Simulation summary

[r²SCAN molecular dynamics] F-terminated Si(100)-(2×1) (one F per dimer atom), one impact of a neutral 50 eV Ar atom, incident 55° off normal, on a line 1.84 Å from F 1.5 Å above the top and 1.23 Å from F 1.5 Å above the top, slab at 0 K, depth measured down from the highest host atom, negative above it (remark: one trajectory, not a mean): projectile depth at 26.2 fs = -1.84 Å, projectile depth at 30.5 fs = -1.50 Å, projectile depth at 42.4 fs = -0.56 Å, projectile depth at 53.2 fs = 0.11 Å, projectile depth at 107.4 fs = 0.58 Å, projectile depth at 257 fs = -1.22 Å
[r²SCAN molecular dynamics] amorphous SiO2 (1.4 free OH nm⁻²), one impact of a neutral 25 eV Ne atom, θ = 0° from the surface normal, impact parameter b = 0.34 Å (O, depth 0.6 Å) and 1.46 Å (Si, depth 1.2 Å), T_slab = 0 K, depth = 0 at the topmost host atom, negative above (remark: one trajectory, not a mean; a learned potential made the glass): projectile depth at 41.5 fs = 0.05 Å, projectile depth at 53.5 fs = 0.12 Å, projectile depth at 101.5 fs = 0.37 Å, projectile depth at 152.5 fs = 0.74 Å, projectile depth at 246.5 fs = 0.62 Å, projectile depth at 324.9 fs = -0.94 Å